Calculated properties

Within MACE-MPA-0 (machine-learned potential), CdHgZn<sub>2</sub>S<sub>4</sub> (space group #156) (biaxially strained by -2% in the (0001) plane) is found to have an E(ε) − E(0) of 6.031 meV per atom and a mean biaxial stress (tension positive) of -2.125 GPa. Within PBE, ZrPbS (space group #129) (biaxially strained by -4.5% in the (001) plane) (remark: doubtful: it includes the strain energy of another functional's geometry) is found to have an E(ε) − E(0) of 110.8 meV per atom. Within LDA, Ni<sub>2</sub>AuSn (space group #131) (remark: doubtful: it includes the strain energy of another functional's geometry) is found to have an energy relative to the Fm-3m ordering of 72.37 meV per atom. PbSiBi<sub>2</sub> (space group #156) was studied in PBE (remark: doubtful: it includes the strain energy of another functional's geometry), where its enthalpy of formation equals 0.37 eV atom⁻¹.